1. volume diffusion of gold in iridium: RPBE (remark: the same calculation in r2SCAN missed its lab check) Arrhenius activation energy for diffusion, including any point-defect formation term 3.72 eV